Simulation summary

Calculations on an O atom (bonded to 1 In, 1 Ga and 1 Zn; 2.88 Å from the defect) at an O vacancy (charge +2; the missing O was bonded to 2 Ga and 1 Zn; nearest metals Ga at 1.9 Å, Zn at 1.9 Å, Ga at 2.0 Å, Zn at 3.2 Å and Zn at 3.3 Å) in amorphous InGaZnO4 (cooled at 3 K/ps) with r²SCAN (remark: not checked against measurements; a learned potential made the glass; without the cell's charged background, about 0.2 eV higher per unit of positive charge; with the core hole its sign may differ) yield an initial-state O 1s binding energy relative to the average for oxygen in the defect-free film of -0.72 eV and a ΔE_B(O 1s, initial state) with respect to the same site in the defect-free cell of -0.11 eV.
Calculations on an O atom (bonded to 3 In and 1 Zn; 3.55 Å from the defect) at interstitial H (charge -1; as a hydroxyl; nearest metals Zn at 2.2 Å, Zn at 2.4 Å, Zn at 2.4 Å, Ga at 2.6 Å and In at 2.9 Å) in amorphous 1:1:4 indium-gallium-zinc oxide with r²SCAN (remark: not checked against measurements; a learned potential made the glass; it may ionize in a larger cell; metals trap two of the electrons, and in HSE06 such forms are almost never as stable as charge +1; without the cell's charged background, about 0.2 eV higher per unit of positive charge; with the core hole its sign may differ) yield an initial-state O 1s binding energy relative to the average for oxygen in the defect-free film of -0.38 eV and a ΔE_B(O 1s, initial state) with respect to the same site in the defect-free cell of -0.58 eV.
With r²SCAN, we obtain for an O atom (bonded to 4 Zn; 2.44 Å from the defect) at interstitial H (charge -1; as a hydroxyl; nearest metals Zn at 2.4 Å, Zn at 2.6 Å, Zn at 2.7 Å, Zn at 2.7 Å and Zn at 2.9 Å) in amorphous InZnO_x (In/Zn = 1/1) (remark: not checked against measurements; a learned potential made the glass; it may ionize in a larger cell; metals trap two of the electrons, and in HSE06 such forms are almost never as stable as charge +1; includes a lasting rearrangement of the glass; without the cell's charged background, about 0.2 eV higher per unit of positive charge; with the core hole its sign may differ) an initial-state O 1s binding energy relative to the average for oxygen in the defect-free film of 0.25 eV and a ΔE_B(O 1s, initial state) with respect to the same site in the defect-free cell of -0.14 eV.
With r²SCAN, we obtain for an O atom (bonded to 2 Ga and 1 Zn; 3.42 Å from the defect) at an O vacancy (charge +2; the missing O was bonded to 1 In, 1 Ga and 1 Zn; nearest metals In at 2.2 Å, Ga at 2.5 Å, Zn at 2.7 Å, Zn at 3.0 Å and Ga at 3.8 Å) in amorphous 1:3:2 indium-gallium-zinc oxide (remark: not checked against measurements; a learned potential made the glass; includes a lasting rearrangement of the glass; without the cell's charged background, about 0.2 eV higher per unit of positive charge; with the core hole its sign may differ) an initial-state O 1s binding energy relative to the average for oxygen in the defect-free film of -0.64 eV and a ΔE_B(O 1s, initial state) with respect to the same site in the defect-free cell of -0.10 eV.
Calculations on an O atom (bonded to 1 In and 3 Zn; 3.75 Å from the defect) at interstitial H (charge +1; as a hydroxyl; nearest metals Zn at 2.3 Å, In at 2.7 Å, Zn at 2.7 Å, Zn at 2.8 Å and In at 2.8 Å) in amorphous InZnO_x (In/Zn = 1/3) with r²SCAN (remark: not checked against measurements; a learned potential made the glass; without the cell's charged background, about 0.2 eV higher per unit of positive charge; with the core hole its sign may differ) yield an initial-state O 1s binding energy relative to the average for oxygen in the defect-free film of 0.40 eV and a ΔE_B(O 1s, initial state) with respect to the same site in the defect-free cell of -0.06 eV.
With r²SCAN, we obtain for an O atom (bonded to 3 Ga; 3.86 Å from the defect) at interstitial H (charge +1; as a hydroxyl; nearest metals Ga at 2.5 Å, Ga at 2.7 Å, In at 2.7 Å, In at 2.7 Å and Ga at 2.8 Å) in amorphous InGaO_x (In/Ga = 1/1) (remark: not checked against measurements; a learned potential made the glass; without the cell's charged background, about 0.2 eV higher per unit of positive charge; with the core hole its sign may differ) an initial-state O 1s binding energy relative to the average for oxygen in the defect-free film of 0.54 eV and a ΔE_B(O 1s, initial state) with respect to the same site in the defect-free cell of 0.06 eV.
With r²SCAN, we obtain for an O atom (bonded to 2 Ga and 1 Zn; 2.95 Å from the defect) at interstitial H (charge -1; as a hydroxyl; nearest metals Ga at 2.5 Å, Ga at 2.5 Å, Zn at 2.9 Å, Ga at 3.0 Å and Ga at 3.2 Å) in amorphous GaZnO_x (Ga/Zn = 2/1) (remark: not checked against measurements; a learned potential made the glass; metals trap two of the electrons, and in HSE06 such forms are almost never as stable as charge +1; includes a lasting rearrangement of the glass; without the cell's charged background, about 0.2 eV higher per unit of positive charge; with the core hole its sign may differ) an initial-state O 1s binding energy relative to the average for oxygen in the defect-free film of -0.34 eV and a ΔE_B(O 1s, initial state) with respect to the same site in the defect-free cell of 0.06 eV.
With r²SCAN, we obtain for an O atom (bonded to 2 Ga and 1 Zn; 3.84 Å from the defect) at an O vacancy (charge +2; the missing O was bonded to 4 Zn; nearest metals Zn at 2.2 Å, Zn at 2.6 Å, Zn at 3.0 Å, Ga at 3.1 Å and Zn at 3.2 Å) in amorphous GaZnO_x (Ga/Zn = 1/2) (remark: not checked against measurements; a learned potential made the glass; without the cell's charged background, about 0.2 eV higher per unit of positive charge; with the core hole its sign may differ) an initial-state O 1s binding energy relative to the average for oxygen in the defect-free film of 0.03 eV and a ΔE_B(O 1s, initial state) with respect to the same site in the defect-free cell of -0.01 eV.
With r²SCAN, we obtain for an O atom (bonded to 1 Ga and 3 Zn; 3.46 Å from the defect) at an O vacancy (charge 0; the missing O was bonded to 1 In, 2 Ga and 1 Zn; nearest metals In at 1.4 Å, Ga at 1.8 Å, Zn at 2.5 Å, Ga at 2.5 Å and Ga at 3.5 Å) in amorphous 1:2:1 indium-gallium-zinc oxide (remark: not checked against measurements; a learned potential made the glass; with the core hole its sign may differ) an initial-state O 1s binding energy relative to the average for oxygen in the defect-free film of 0.07 eV and a ΔE_B(O 1s, initial state) with respect to the same site in the defect-free cell of 0.34 eV.
Calculations on an O atom (bonded to 1 In and 3 Zn; 2.86 Å from the defect) at an O vacancy (charge 0; the missing O was bonded to 4 Zn; nearest metals Zn at 1.5 Å, Zn at 1.8 Å, Zn at 2.0 Å, Zn at 2.4 Å and Zn at 3.2 Å) in amorphous InZnO_x (In/Zn = 1/5) with r²SCAN (remark: not checked against measurements; a learned potential made the glass; with the core hole its sign may differ) yield an initial-state O 1s binding energy relative to the average for oxygen in the defect-free film of 0.36 eV and a ΔE_B(O 1s, initial state) with respect to the same site in the defect-free cell of 0.16 eV.
With r²SCAN, we obtain for an O atom (bonded to 3 Ga; 3.80 Å from the defect) at interstitial H (charge -1; as a hydroxyl; nearest metals Ga at 2.5 Å, Ga at 2.5 Å, Ga at 2.7 Å, Ga at 3.0 Å and Ga at 3.1 Å) in amorphous InGaO_x (In/Ga = 1/5) (remark: not checked against measurements; a learned potential made the glass; metals trap two of the electrons, and in HSE06 such forms are almost never as stable as charge +1; includes a lasting rearrangement of the glass; without the cell's charged background, about 0.2 eV higher per unit of positive charge; with the core hole its sign may differ) an initial-state O 1s binding energy relative to the average for oxygen in the defect-free film of -0.13 eV and a ΔE_B(O 1s, initial state) with respect to the same site in the defect-free cell of 0.00 eV.
With r²SCAN, we obtain for an O atom (bonded to 1 In, 1 Ga and 1 Zn; 3.63 Å from the defect) at an O vacancy (charge +2; the missing O was bonded to 1 In, 1 Ga and 1 Zn; nearest metals Ga at 2.1 Å, Zn at 2.1 Å, In at 2.3 Å, In at 3.7 Å and In at 3.8 Å) in amorphous 2:1:1 indium-gallium-zinc oxide (remark: not checked against measurements; a learned potential made the glass; without the cell's charged background, about 0.2 eV higher per unit of positive charge; with the core hole its sign may differ) an initial-state O 1s binding energy relative to the average for oxygen in the defect-free film of -0.09 eV and a ΔE_B(O 1s, initial state) with respect to the same site in the defect-free cell of 0.19 eV.
Calculations on an O atom (bonded to 3 In and 1 Ga; 2.35 Å from the defect) at interstitial H (charge -1; as H on metal; nearest metals In at 1.8 Å, Ga at 2.2 Å, Zn at 2.3 Å, In at 3.1 Å and In at 3.3 Å) in amorphous 3:1:2 indium-gallium-zinc oxide with r²SCAN (remark: not checked against measurements; a learned potential made the glass; usually not the lowest form at this charge; without the cell's charged background, about 0.2 eV higher per unit of positive charge; with the core hole its sign may differ) yield an initial-state O 1s binding energy relative to the average for oxygen in the defect-free film of 0.01 eV and a ΔE_B(O 1s, initial state) with respect to the same site in the defect-free cell of -0.19 eV.
With r²SCAN, we obtain for an O atom (bonded to 3 In; 1.68 Å from the defect) at interstitial H (charge +1; as a hydroxyl; nearest metals Ga at 2.3 Å, In at 2.6 Å, In at 2.8 Å, In at 3.0 Å and In at 3.0 Å) in amorphous InGaO_x (In/Ga = 3/1) (remark: not checked against measurements; a learned potential made the glass; without the cell's charged background, about 0.2 eV higher per unit of positive charge; with the core hole its sign may differ) an initial-state O 1s binding energy relative to the average for oxygen in the defect-free film of -0.18 eV and a ΔE_B(O 1s, initial state) with respect to the same site in the defect-free cell of 0.18 eV.
Calculations on an O atom (bonded to 2 In and 2 Zn; 2.87 Å from the defect) at an O vacancy holding one H (charge -1; as H on metal; the missing O was bonded to 3 In and 1 Zn; nearest metals In at 1.9 Å, In at 2.2 Å, In at 2.2 Å, In at 2.4 Å and Zn at 2.9 Å) in amorphous 4:2:3 indium-gallium-zinc oxide with r²SCAN (remark: not checked against measurements; a learned potential made the glass; it may ionize in a larger cell; metals trap two of the electrons, and in HSE06 such forms are almost never as stable as charge +1; without the cell's charged background, about 0.2 eV higher per unit of positive charge; with the core hole its sign may differ) yield an initial-state O 1s binding energy relative to the average for oxygen in the defect-free film of -0.42 eV and a ΔE_B(O 1s, initial state) with respect to the same site in the defect-free cell of -0.15 eV.
Calculations on an O atom (bonded to 2 In, 1 Ga and 1 Zn; 3.20 Å from the defect) at interstitial H (charge -1; as a hydroxyl; nearest metals Zn at 2.3 Å, Zn at 2.4 Å, In at 2.7 Å, In at 2.7 Å and In at 3.1 Å) in amorphous 5:1:6 indium-gallium-zinc oxide with r²SCAN (remark: not checked against measurements; a learned potential made the glass; metals trap two of the electrons, and in HSE06 such forms are almost never as stable as charge +1; includes a lasting rearrangement of the glass; without the cell's charged background, about 0.2 eV higher per unit of positive charge; with the core hole its sign may differ) yield an initial-state O 1s binding energy relative to the average for oxygen in the defect-free film of 0.30 eV and a ΔE_B(O 1s, initial state) with respect to the same site in the defect-free cell of -0.10 eV.